DFT results

[PBEsol+U] Ruddlesden–Popper Sr3Ti2O7 [I4/mmm], neutral oxygen vacancy (site 3 of 3), 24-atom cell (remark: doubtful): net μ_spin per cell = 0.271 μ_B, maximum spin magnetic moment on a single atom = 0.049 μ_B